Calculated properties

1. baddeleyite-type TiO2 (#14), applied [100]–[010] shear of +1.5%: r²SCAN lowest q = 0 optical phonon frequency ν_opt (minus sign if imaginary) 131.8 1/cm, average ε∞ 6.890, long-wavelength index of refraction (isotropic average) 2.625; vs experiment: unstrained TiO2 (phase not stated): refractive index = 2.58; unstrained TiO2 (rutile, P42/mnm): electronic permittivity = 7.3 (square of refractive index)
2. ordered Hg0.25Zn0.75Se (#156): r²SCAN lowest q = 0 optical phonon frequency ν_opt (minus sign if imaginary) 24.70 1/cm, κl,avg (300 K) 2.430 W/(m·K), lattice thermal conductivity κ⊥ (normal to c) at 300 K 3.100 W/(m·K), direction-averaged lattice contribution to the thermal conductivity at 300 K with every element isotopically pure 2.513 W/(m·K)
3. intermetallic Ti2AlCu (#123): GGA-PBEsol lowest q = 0 optical phonon frequency ν_opt (minus sign if imaginary) 167.8 1/cm
4. ordered Sn0.5Ge0.5S0.5Te0.25Se0.25 (#6): r²SCAN+rVV10 lowest q = 0 optical phonon frequency ν_opt (minus sign if imaginary) 30.15 1/cm